First-principles data

Within r²SCAN+rVV10, Cu3I2Cl [P-3m1] is found to have a density ρ of 5.59 g cm⁻³, an E_compound − E_competing phases of 62 meV atom⁻¹ and an energy of cohesion of 3.05 eV atom⁻¹.
SrCu5 [Cmcm] was studied in r2SCAN meta-GGA, where its density ρ equals 6.93 g cm⁻³, its energy of cohesion equals 3.55 eV atom⁻¹ and its total DOS at the Fermi energy equals 0.331 per eV per atom.
orthorhombic perovskite BaCeO3 [#62] was studied in r2SCAN meta-GGA, where its density ρ equals 6.30 g cm⁻³, its E_compound − E_competing phases equals -39 meV atom⁻¹ and its energy of cohesion equals 6.33 eV atom⁻¹. In experiments on BaCeO3 (Pnma), the density is 6.355 g/cm³ (perovskite type, X-ray cell volume).
CaBi2ThO6 [#2] was studied in r2SCAN meta-GGA, where its density ρ equals 7.85 g cm⁻³, its E_compound − E_competing phases equals 80 meV atom⁻¹ and its energy of cohesion equals 5.45 eV atom⁻¹.
Hf2IrGa8 [#123] was studied in r2SCAN meta-GGA, where its density ρ equals 9.91 g cm⁻³, its E_compound − E_competing phases equals 28 meV atom⁻¹, its energy of cohesion equals 4.28 eV atom⁻¹ and its total DOS at the Fermi energy equals 0.35 per eV per atom.
Cd4BeTe5 [#44] was studied in r2SCAN meta-GGA, where its density ρ equals 5.62 g cm⁻³, its E_compound − E_competing phases equals 28 meV atom⁻¹ and its energy of cohesion equals 2.46 eV atom⁻¹.
Within DFT (PBE), SrRu2Si2 [#139] is found to have a density ρ of 6.22 g cm⁻³, an E_compound − E_competing phases of -155 meV atom⁻¹, an energy of cohesion of 5.51 eV atom⁻¹ and a total DOS at the Fermi energy of 0.39 per eV per atom.
Within r²SCAN+rVV10, SnF4 [#141] is found to have a density ρ of 5.59 g cm⁻³ and an energy of cohesion of 4.08 eV atom⁻¹. Measurements on SnF4 (I4/mmm) find a cohesive energy of 3.69 eV per atom (heats of formation). Measurements on SnF4 (tetragonal, I4/mmm) find a density of 4.78 g/cm³ (298 K).
beta-LiGaO2 was studied in r²SCAN+rVV10, where its density ρ equals 4.25 g cm⁻³, its E_compound − E_competing phases equals -75 meV atom⁻¹ and its energy of cohesion equals 4.84 eV atom⁻¹. In experiments on it, the density is 4.19 g/cm³ (orthorhombic, class 2mm).
DyIr3B2 [#191] was studied in r2SCAN meta-GGA, where its density ρ equals 15.79 g cm⁻³, its E_compound − E_competing phases equals 6 meV atom⁻¹ and its total DOS at the Fermi energy equals 0.29 per eV per atom.
Within r²SCAN+rVV10, ordered TlGa0.5Al0.5Te2 [#121] is found to have a density ρ of 6.85 g cm⁻³, an E_compound − E_competing phases of 1 meV atom⁻¹ and an energy of cohesion of 3.18 eV atom⁻¹.
Within r2SCAN meta-GGA, PbF4 [#139] is found to have a density ρ of 6.39 g cm⁻³, an E_compound − E_competing phases of 21 meV atom⁻¹ and an energy of cohesion of 3.26 eV atom⁻¹. In experiments on it, the density is 6.7 g/cm³ (293 K) and the cohesive energy is 3.02 eV per atom (heats of formation).
YCoSn [#62] (NM calculation) was studied in r2SCAN meta-GGA, where its density ρ equals 7.34 g cm⁻³, its energy of cohesion equals 4.46 eV atom⁻¹ and its total DOS at the Fermi energy equals 0.626 per eV per atom.
Within r²SCAN+rVV10, BaAgScTe3 [#63] is found to have a density ρ of 6.15 g cm⁻³, an E_compound − E_competing phases of 21 meV atom⁻¹ and an energy of cohesion of 4.20 eV atom⁻¹.
Zr5Ga2Si [Cmcm] was studied in r2SCAN meta-GGA, where its density ρ equals 6.47 g cm⁻³, its E_compound − E_competing phases equals 12 meV atom⁻¹, its energy of cohesion equals 5.53 eV atom⁻¹ and its total DOS at the Fermi energy equals 0.53 per eV per atom.
Within r2SCAN meta-GGA, TiP [#194] is found to have a density ρ of 4.23 g cm⁻³, an E_compound − E_competing phases of -177 meV atom⁻¹, an energy of cohesion of 5.35 eV atom⁻¹ and a total DOS at the Fermi energy of 0.39 per eV per atom. As measured, it has a density of 4.08 g/cm³ (crystal or theoretical maximum density).
Within r2SCAN meta-GGA, CsAgCu2S2 [#12] is found to have a density ρ of 4.17 g cm⁻³, an E_compound − E_competing phases of -3 meV atom⁻¹ and an energy of cohesion of 3.47 eV atom⁻¹.
Within r2SCAN meta-GGA, Pt2AuGa [#129] is found to have a density ρ of 17.61 g cm⁻³, an E_compound − E_competing phases of 50 meV atom⁻¹, an energy of cohesion of 4.79 eV atom⁻¹ and a total DOS at the Fermi energy of 0.28 per eV per atom.
HoRhIrSi2 [P4/nmm] was studied in DFT (PBEsol), where its density ρ equals 10.76 g cm⁻³ and its total DOS at the Fermi energy equals 0.40 per eV per atom.
Within r2SCAN meta-GGA, Ti2Ni2In [#127] is found to have a density ρ of 7.39 g cm⁻³, an E_compound − E_competing phases of 5 meV atom⁻¹, an energy of cohesion of 4.65 eV atom⁻¹ and a total DOS at the Fermi energy of 0.53 per eV per atom.
Ba2CuHgO5 [#123] was studied in r2SCAN meta-GGA, where its density ρ equals 7.44 g cm⁻³, its energy of cohesion equals 4.05 eV atom⁻¹ and its total DOS at the Fermi energy equals 0.44 per eV per atom.
AlRh7V8O32 [#12] was studied in r2SCAN meta-GGA, where its density ρ equals 4.87 g cm⁻³, its E_compound − E_competing phases equals 2 meV atom⁻¹ and its energy of cohesion equals 5.52 eV atom⁻¹.
Ba3AlGeF5 [#166] was studied in r2SCAN meta-GGA, where its density ρ equals 4.77 g cm⁻³, its E_compound − E_competing phases equals 23 meV atom⁻¹ and its energy of cohesion equals 5.05 eV atom⁻¹.
Pd3Pb [#221] was studied in r²SCAN+rVV10, where its density ρ equals 13.16 g cm⁻³, its E_compound − E_competing phases equals -70 meV atom⁻¹, its energy of cohesion equals 4.44 eV atom⁻¹ and its total DOS at the Fermi energy equals 0.18 per eV per atom. In the lab, it shows a density of 13.32 g/cm³ (zvyagintsevite).
Within r²SCAN+rVV10, Sr2P2Se6 [#14] is found to have a density ρ of 4.43 g cm⁻³, an E_compound − E_competing phases of -154 meV atom⁻¹ and an energy of cohesion of 3.86 eV atom⁻¹.
Within r²SCAN+rVV10, monoclinic InGaO3 is found to have a density ρ of 6.32 g cm⁻³, an E_compound − E_competing phases of 10 meV atom⁻¹ and an energy of cohesion of 4.87 eV atom⁻¹.
Within r2SCAN meta-GGA, Sc2Ag [#62] is found to have a density ρ of 5.04 g cm⁻³, an energy of cohesion of 3.84 eV atom⁻¹ and a total DOS at the Fermi energy of 0.71 per eV per atom.
LaZrTaO6 [P312] was studied in PBE+D3, where its density ρ equals 6.51 g cm⁻³.
ordered Sr0.25Ca0.75O [#166] was studied in r2SCAN meta-GGA, where its density ρ equals 3.87 g cm⁻³ and its energy of cohesion equals 5.56 eV atom⁻¹.
Within r2SCAN meta-GGA, CoSn2 [I4/mcm] is found to have a density ρ of 9.11 g cm⁻³.
Within r²SCAN+rVV10, Zr2AsTe2 [#166] is found to have a density ρ of 6.50 g cm⁻³, an E_compound − E_competing phases of -18 meV atom⁻¹, an energy of cohesion of 5.20 eV atom⁻¹ and a total DOS at the Fermi energy of 0.34 per eV per atom.
Within r2SCAN meta-GGA, Ba2H2Te [#164] is found to have a density ρ of 4.40 g cm⁻³, an E_compound − E_competing phases of 61 meV atom⁻¹ and an energy of cohesion of 3.37 eV atom⁻¹.